Q: What does DFT (r2SCAN) give for Ni3Si2 (Pnma)?
A: The volume is 11.5 Å³ per atom.

Task: estimate the r2SCAN+rVV10 result for KTe4 (P2_1/c).
Answer: shear modulus 8 GPa and Young's modulus 20 GPa